Simulation summary

## (100) Ruddlesden-Popper Ba$_{2}$SnO$_{4}$ surface (space group I4/mmm), slab thickness = 8.3 Å
PET-OMat-S (machine-learned potential) results
surface energy: 0.74 J/m²

## gallium aluminum nitride (Ga$_{2}$AlN$_{3}$) (space group C222$_{1}$), (110)-oriented surface, slab thickness = 8.5 Å
HSE06 hybrid DFT results
electron affinity: 5.39 eV

## magnesium copper vanadium oxide (MgCuVO$_{4}$) (space group Cmcm), S-for-O substitution (S$_{O}$) (4-fold site), 1 in every 16 substituted
WC results
remark: doubtful: it includes the strain energy of another functional's geometry
substitution energy: 3.09 eV

## HfZrCN (space group P3m1), Cl-for-N substitution (Cl$_{N}$) (site 1 of 3), 1 in every 9 substituted
HSE06 hybrid DFT results
substitution energy: 3.94 eV

## (010) ordered InGaS$_{0.5}$Te$_{2.5}$ surface (space group Cm), slab thickness = 6.2 Å
HSE06 hybrid DFT results
remark: doubtful: the cells may differ in a second way, such as a distortion that only some of them made, so their differences needn't come from the stated change
electron affinity: 3.83 eV

## (100) tetragonal zircon BiVO$_{4}$ surface, slab thickness = 7.3 Å
DFT (PBEsol) results
ionization energy: 7.44 eV

## SnGe3Se2Te2 (space group Pm), neutral Ge vacancy (next to 4 Se and 2 Te), 32-atom cell
DFT (PBEsol) results
mean outward shift of the defect site's first shell of neighbours: 0.023 Å
largest shift of a host atom: 0.352 Å

## Ga$_{6}$AlP$_{3}$As$_{4}$ (space group Cm), neutral As-site vacancy (V$_{As}$) (site 1 of 4), 42-atom host supercell
HSE06 hybrid DFT results
computed widest gap near the Fermi level: 0.299 eV
computed gap between filled and empty levels: 0.000 eV
largest spin moment on one atom: 0.142 μB